Q: What does DFT (PBE) give for MgAg3Ga2 (space group P-3m1)?
A: The shear modulus is 15 GPa and the Young's modulus is 43 GPa.

Task: estimate the r2SCAN+rVV10 result for TlHgF2 (space group C2/m).
Answer: shear modulus 12 GPa and Young's modulus 32 GPa

Q: What does r2SCAN+rVV10 give for Rb2Tl8S5 (space group C2/m)?
A: The shear modulus is 7 GPa and the Young's modulus is 19 GPa.

Q: What does r2SCAN+rVV10 give for RbBi2CuSe3S (space group Cmcm)?
A: The shear modulus is 17.7 GPa and the Young's modulus is 47 GPa.